Computed values

At the RPBE on r2SCAN geometries level, Mo migration by the vacancy mechanism in W (Pm-3n) (on W's site, paired with a vacancy of W) (remark: the same calculation in r2SCAN missed its lab check on differences between solutes) shows a Q with thermal equilibrium vacancies of 6.19 eV and an activation energy of diffusion at a fixed vacancy concentration of 2.72 eV.

At the optB86b-vdW on r2SCAN geometries level, Zr migration by the vacancy mechanism in RuAl (Pm-3m) (on Al's site, paired with a vacancy of Al, rich limits set by the pure elements or spontaneous vacancies, ignoring other compounds) (remark: the same calculation in r2SCAN missed its lab check; a structure wasn't relaxed in its final electronic state; an upper bound; the vacancy wasn't relaxed in its final electronic state; diffusion in real samples may be far faster) shows an activation energy of diffusion with equilibrium vacancies, Ru-rich of 5.40 eV and an activation energy of diffusion with equilibrium vacancies, Al-rich of 6.66 eV.